Calculated properties

r2SCAN gives an O atom (bonded to 1 In and 3 Zn; 3.84 Å from the defect) at interstitial H (charge -1; as a hydroxyl; nearest metals Zn at 2.2 Å, Zn at 2.4 Å, Zn at 2.4 Å, Zn at 2.4 Å and Zn at 2.4 Å) in amorphous In-Zn mixed oxide with a molar In-to-Zn ratio of 1:3 (remark: such values missed their lab check; a learned potential made the glass; it may ionize in a larger cell; metals trap two of the electrons, and in HSE06 such forms are almost never as stable as charge +1) a quadrupole coupling C_Q of ¹⁷O of -2.02 MHz and a field-gradient asymmetry η of 0.23.

HSE06 on r²SCAN geometries gives an O atom (bonded to 2 Ga and 1 Zn; to 1 In, 2 Ga and 1 Zn without the defect; 3.78 Å from the defect) at interstitial H (charge +1; as a hydroxyl; nearest metals In at 2.6 Å, In at 2.7 Å, In at 2.8 Å, Ga at 2.8 Å and In at 3.0 Å) in amorphous In-Ga-Zn oxide (In:Ga:Zn = 3:1:1) (remark: such values missed their lab check; a learned potential made the glass) a quadrupole coupling C_Q of ¹⁷O of 5.01 MHz.

LAK on r²SCAN geometries gives an O atom (bonded to 2 In and 2 Zn; 3.70 Å from the defect) at an O vacancy holding two H (charge +2; as one H on metal and a hydroxyl; the missing O was bonded to 2 In, 1 Ga and 1 Zn; nearest metals In at 2.0 Å, Zn at 2.1 Å, Ga at 2.3 Å, In at 2.8 Å and Zn at 3.2 Å) in amorphous InGaZnO4 (remark: such values missed their lab check; a learned potential made the glass) a quadrupole coupling C_Q of ¹⁷O of -2.92 MHz.

LAK on r²SCAN geometries predicts that an O atom (bonded to 2 Ga and 2 Zn; 3.03 Å from the defect) at an O vacancy (charge 0; the missing O was bonded to 3 Ga; nearest metals Ga at 1.6 Å, Ga at 1.6 Å, Ga at 2.4 Å, Ga at 3.2 Å and Zn at 3.4 Å) in amorphous oxide with a metal composition of In:Ga:Zn = 1:2:1 (remark: such values missed their lab check; a learned potential made the glass) has a quadrupole coupling C_Q of ¹⁷O of 2.72 MHz.

HSE06 on r²SCAN geometries predicts that an O atom (bonded to 2 In and 1 Ga; 2.82 Å from the defect) at an O vacancy holding one H (charge +1; as H on metal; the missing O was bonded to 1 In and 2 Ga; nearest metals Ga at 1.7 Å, Ga at 1.9 Å, In at 2.2 Å, Ga at 3.4 Å and In at 3.4 Å) in amorphous oxide with a metal composition of In:Ga:Zn = 1:4:1 (remark: such values missed their lab check; a learned potential made the glass) has a quadrupole coupling C_Q of ¹⁷O of 5.21 MHz.

HSE06 on r²SCAN geometries gives an O atom (bonded to 2 In and 2 Zn at 1.95 to 2.19 Å) (the lower in coupling of 2 such) in amorphous oxide with a metal composition of In:Ga:Zn = 5:1:3 (defect-free, quenched sample 2) (remark: such values missed their lab check; a learned potential made the glass) a quadrupole coupling C_Q of ¹⁷O of -1.76 MHz.

r2SCAN gives an O atom (bonded to 3 Ga; 2.33 Å from the defect) at an O vacancy holding two H (charge +2; as one H on metal and a hydroxyl; the missing O was bonded to 4 Ga; nearest metals Ga at 1.8 Å, Ga at 2.0 Å, Ga at 2.2 Å, Ga at 2.2 Å and Ga at 3.3 Å) in amorphous In-Ga oxide (In:Ga = 1:2) (remark: such values missed their lab check; a learned potential made the glass) a quadrupole coupling C_Q of ¹⁷O of 6.77 MHz and a field-gradient asymmetry η of 0.45.

HSE06 on r²SCAN geometries predicts that an O atom (bonded to 4 In; 3.86 Å from the defect) at interstitial H (charge -1; as a hydroxyl; nearest metals In at 2.6 Å, In at 2.6 Å, In at 2.6 Å, In at 2.8 Å and In at 3.1 Å) in amorphous In-Ga mixed oxide with a molar In-to-Ga ratio of 3:1 (remark: such values missed their lab check; a learned potential made the glass; it may ionize in a larger cell; metals trap two of the electrons, and in HSE06 such forms are almost never as stable as charge +1; includes a lasting rearrangement of the glass) has a quadrupole coupling C_Q of ¹⁷O of 1.64 MHz.

r2SCAN gives an O atom (bonded to 3 In and 1 Ga at 1.92 to 2.27 Å) in amorphous In-Ga-Zn oxide (In:Ga:Zn = 4:2:3) (defect-free, quenched sample 3) (remark: such values missed their lab check; a learned potential made the glass) a quadrupole coupling C_Q of ¹⁷O of -2.00 MHz and a field-gradient asymmetry η of 0.79.

LAK on r²SCAN geometries predicts that an O atom (bonded to 4 In; to 3 In and 1 Zn without the defect; 3.39 Å from the defect) at an O vacancy holding one H (charge -1; as H on metal; the missing O was bonded to 2 In and 2 Zn; nearest metals In at 1.6 Å, In at 1.9 Å, In at 2.5 Å, Zn at 2.5 Å and Zn at 2.8 Å) in amorphous oxide with a metal composition of In:Ga:Zn = 5:1:6 (remark: such values missed their lab check; a learned potential made the glass; it may ionize in a larger cell; metals trap two of the electrons, and in HSE06 such forms are almost never as stable as charge +1; includes a lasting rearrangement of the glass) has a quadrupole coupling C_Q of ¹⁷O of -2.38 MHz.

LAK on r²SCAN geometries predicts that an O atom (bonded to 3 In and 1 Zn at 2.14 to 2.41 Å) in amorphous In-Zn mixed oxide with a molar In-to-Zn ratio of 1:1 (defect-free, quenched sample 3) (remark: such values missed their lab check; a learned potential made the glass) has a quadrupole coupling C_Q of ¹⁷O of 3.57 MHz.

r2SCAN predicts that an O atom (bonded to 3 Ga; 2.81 Å from the defect) at an O vacancy (charge 0; the missing O was bonded to 2 Ga; nearest metals Ga at 1.3 Å, Ga at 1.6 Å, Ga at 3.0 Å, Ga at 3.5 Å and Ga at 3.7 Å) in glassy Ga2O3 (remark: such values missed their lab check; a learned potential made the glass; includes a lasting rearrangement of the glass) has a quadrupole coupling C_Q of ¹⁷O of 5.61 MHz and a field-gradient asymmetry η of 0.65.

r²SCAN with semicore states gives an O atom (bonded to 2 In and 1 Ga at 1.83 to 2.20 Å) in amorphous oxide with a metal composition of In:Ga:Zn = 3:2:1 (defect-free, quenched sample 2) (remark: such values missed their lab check; a learned potential made the glass) a quadrupole coupling C_Q of ¹⁷O of 4.98 MHz.

HSE06 on r²SCAN geometries predicts that an O atom (bonded to 1 In and 2 Ga; 2.53 Å from the defect) at interstitial H (charge -1; as H on metal; nearest metals In at 1.7 Å, Ga at 2.9 Å, In at 3.0 Å, In at 3.4 Å and In at 3.4 Å) in amorphous In-Ga-Zn oxide (In:Ga:Zn = 3:1:2) (remark: such values missed their lab check; a learned potential made the glass; usually not the lowest form at this charge) has a quadrupole coupling C_Q of ¹⁷O of 6.41 MHz.

LAK on r²SCAN geometries predicts that an O atom (bonded to 3 In and 1 Ga at 1.97 to 2.22 Å) in amorphous In-Ga-Zn oxide (In:Ga:Zn = 2:1:1) (defect-free, quenched sample 6) (remark: such values missed their lab check; a learned potential made the glass) has a quadrupole coupling C_Q of ¹⁷O of 3.34 MHz.

r2SCAN predicts that an O atom (bonded to 2 In and 1 Ga; 3.24 Å from the defect) at interstitial H (charge -1; as H on metal; nearest metals In at 1.8 Å, Zn at 2.0 Å, In at 2.8 Å, Ga at 2.9 Å and Zn at 3.2 Å) in amorphous oxide with a metal composition of In:Ga:Zn = 1:3:2 (remark: such values missed their lab check; a learned potential made the glass; usually not the lowest form at this charge) has a quadrupole coupling C_Q of ¹⁷O of 3.24 MHz and a field-gradient asymmetry η of 0.43.